amorphous WO3 with 4.1 OH per nm² (a model of tungsten's native oxide), tetrakis(dimethylamido)hafnium adsorbed on a full inhibitor layer of bis(dimethylamino)dimethylsilane (bound by SiMe2(NMe2)2 + 2 H* → SiC4H13N* + C2H7N; 2.0 per nm²), 1.46 nm² cell, gas at 10 Pa by transition-state theory on r2SCAN+rVV10 (remark: not checked against measurements; one patch of a glass that a learned potential made; other bonds change too; with estimated vibrations) -> log10 of the equilibrium fractional coverage by the intact molecule at 250 °C, ignoring reactions -8.9
hydroxylated monoclinic ZrO2(-111), with 4.5 bridging OH per nm², surface Zr atom (bonded to 6 O, and to F of the adsorbate; 1.7 Å below the adsorbate-free surface's top heavy atom; one of 3 alike) beside reacted NF3 (split into NO (with O from the slab, with no bond to the surface) and 3 × F (on Zr)), coverage 0.75 per nm² by r2SCAN on r2SCAN+rVV10 geometries (remark: other products may be lower) -> Bader atomic charge q(Zr) in the electronic ground state 2.69 e, QTAIM charge of Zr in the presence of the core hole, including the hole's charge 2.76 e, full span of initial-state Zr 3d5/2 XPS shifts within the set of like atoms (highest − lowest) 0.07 eV
Si, Ag_Si–H_i complex, charge +1, spin 1/2, about C1 symmetry, nucleus: Si with 4 Si at 2.35 to 2.36 Å, 3.75 Å from the atom with the most spin by r2SCAN on HSE06 geometries (remark: the isotropic part lacks core polarization) -> ²⁹Si Fermi contact term -22.8 MHz, silicon-29 dipolar hyperfine coupling constant (A∥ − A_iso)/2 -4.95 MHz
amorphous Si2N2O surface bearing 1.7 NH2 groups, 3.4 OH groups and 3.4 NH groups per square nanometer, etch step (*NH)(*O)SiF2 + HF(g) → (*O)SiF3···*NH2 (HF adding across the Si-N back bond; once the site has reacted with 1 HF), Si site with initial bond lengths Si–F 1.58 and 1.60 Å, Si–O 1.62 Å, Si–N 1.68 Å, 1.18 nm² cell by RPBE//r2SCAN+rVV10 (remark: not checked against measurements; its edge-sharing tetrahedra may be unusually reactive; one patch of a glass that a learned potential made; one site of one small amorphous model; the surface is metastable, as it has a lower form) -> product energy minus the sum of the isolated reactant energies 0.12 eV
layer of F adatoms on the (110) surface of W, slab cell with a surface area of 1.14 nm² by r2SCAN+rVV10//rev-vdW-DF2 (remark: may be far too high, as forms that rebuild the surface were set aside) -> adsorbate formation energy averaged over the layer, 22.8 nm⁻², with the chemical potential set by F2(g) -3.30 eV
aqueous oxidation of the Ge-Ge bond of GeH(SiH3)2-GeH3 (a cluster model of SiGe) by HO2⁻, reactants plus 3 explicit H2O, etchant conc. 1 M, multistep oxidative route by PBE0-D3(BJ)/SMD//B3LYP-D4 (remark: this method missed its lab check) -> relative Gibbs energy of the pre-reactive complex (25 °C, separated reactants as zero) 21.8 kJ mol⁻¹, free energy of TS1 (forming Ge-O, breaking Ge-Ge) relative to isolated reactants at 25 °C 93.0 kJ mol⁻¹, free-energy change at 25 °C from the separated reactants to the intermediate with the bond broken and the site left vacant 71.9 kJ mol⁻¹, Gibbs energy of the second transition state relative to the separated reactants (Ge-O forms and O-O breaks, 25 °C) 113.3 kJ/mol, ΔG(separated reactants → product complex) at 25 °C -300.1 kJ mol⁻¹
bare copper(111), HfCl4 adsorbed on a full inhibitor layer of benzotriazole (bound by benzotriazole → C6H4N3* + ½ H2; 4.7 per nm²), less one molecule per cell,, lateral cell area 1.48 nm², under 10 Pa of gas by transition-state theory on r2SCAN+rVV10 (remark: not checked against measurements; the inhibitors move aside, over an unknown barrier; with estimated vibrations) -> log10 of the equilibrium fractional coverage by the intact molecule at 250 °C, ignoring reactions 0.0
polar orthorhombic (Pca21) HfO2, (011) film at +2% biaxial strain, uniform polarization reversal through the tetragonal structure by r2SCAN+rVV10 (remark: not checked against measurements; the tetragonal structure is distorted) -> activation barrier for ferroelectric switching 78.0 meV per formula unit, switched charge density along c divided by two (Ps) 48.2 μC cm⁻², spontaneous polarization Ps perpendicular to the film plane 33.4 μC cm⁻²
amorphous InGaZnO4 (cooled at 3 K/ps), nearest metal to an H on metal at interstitial H (charge -1) by LAK on r2SCAN geometries (remark: such values missed their lab check; a learned potential made the glass; most sites include a lasting rearrangement of the glass; most sites probably have a lower form) -> mean absolute ⁶⁷Zn quadrupolar coupling constant C_Q over 15 sites where that atom is Zn 19.6 MHz, smallest magnitude of C_Q = e²qQ/h for ⁶⁷Zn among 15 sites where the species is Zn 6.2 MHz, maximum magnitude of the ⁶⁷Zn quadrupolar coupling constant C_Q over 15 sites where that atom is Zn 36.5 MHz, ⁶⁷Zn NQCC (C_Q) magnitude scatter (1σ, N = 15 Zn sites) 9.8 MHz, size of the quadrupole coupling C_Q of ⁶⁷Zn (mean over the 10 sites where it's bonded to 3 O and 1 H) 20.2 MHz, size of the quadrupole coupling C_Q of ⁶⁷Zn (mean over the 5 sites where it's bonded to 4 O and 1 H) 18.5 MHz
an adlayer of CH on Ni/Si-terminated NiSi(010) (axes b < a < c), 1.16 nm² cell by r2SCAN+rVV10//rev-vdW-DF2 (remark: not checked against measurements) -> average formation energy per adsorbate at a coverage of 0.9 nm⁻², relative to gas-phase CH4 and H2 0.86 eV, average formation energy per adsorbate at a coverage of 3.5 nm⁻², relative to gas-phase CH4 and H2 0.82 eV, average formation energy per adsorbate at a coverage of 5.2 nm⁻², relative to gas-phase CH4 and H2 1.00 eV, average formation energy per adsorbate at a coverage of 6.9 nm⁻², relative to gas-phase CH4 and H2 1.16 eV
incoming H atom adsorbed on Ir(111) with 5.8 CH3C per nm² already on the surface, slab cell with a surface area of 1.03 nm² by r2SCAN+rVV10//rev-vdW-DF2 (remark: the same calculation in rev-vdW-DF2 missed its lab check on clean surfaces) -> ΔEf (vs. H2(g)) -0.56 eV, change in adsorbate binding energy from the clean surface (positive = weakened, negative = strengthened) 0.06 eV
AlAs, W_Al center by r2SCAN with HSE06 band edges (remark: such peaks were too low in GaN) -> peak photon energy emitted if hole capture by the 0 charge state is radiative 1.28 eV
*COH → *CO + *H on NiSi2(111) (Si-terminated) by harmonic transition-state theory on r2SCAN+rVV10//rev-vdW-DF2 (remark: the same calculation in rev-vdW-DF2 missed its lab check on barriers) -> log10 kf(200 °C) in s⁻¹ 8.5, log10 kf(300 °C) in s⁻¹ 9.2, log10 kf(400 °C) in s⁻¹ 9.8, log10 of the reverse rate constant in s⁻¹ at 300 °C, per site at unit coverages -0.4
originally bare rutile-type TiO2(110) slab with 1.7 O nm⁻² removed and 2 Br added in place of each, reaction O(surface) + Br2(g) → 2 Br(surface) + 1/2 O2(g), 1.15 nm² slab cell by rev-vdW-DF2//r2SCAN+rVV10 (remark: not checked against measurements; a rebuilt layer, which a real surface needn't reach; sensitive to the slab's thickness) -> coverage-averaged reaction energy, 0 → this coverage 0.46 eV
the aqueous cleavage of the Si-C bond of Si(OH)F2-CH3 (a cluster model of a low-k organosilicate) by HF, 3 further explicit waters, etchant at 1 mol/L, associative path by ωB97M-V/SMD//B3LYP-D4 (remark: this method missed its lab check) -> Δ‡G at 25 °C (greatest increase from the reactants or any preceding local minimum) 147.1 kJ mol⁻¹, log10 of the reaction rate per bond in 1/s from the Eyring equation at 25 °C with 1 M etchant -13.0, base-10 logarithm of the second-order rate constant per bond in L/(mol·s) from the Eyring equation at 25 °C and infinite dilution -13.0
hexagonal Ru [P6_3/mmc, No. 194], Cl_i center, another low-energy configuration, Cl with 4 neighboring Ru, 1.50 Å from the closest Ru site of the perfect crystal by PBEsol on rescaled r2SCAN geometries (remark: not checked against measurements; the small cell strains the interstitial, raising its energy) -> energy relative to the most stable r2SCAN site (Cl with 6 Ru neighbors) excluding zero-point energy 0.18 eV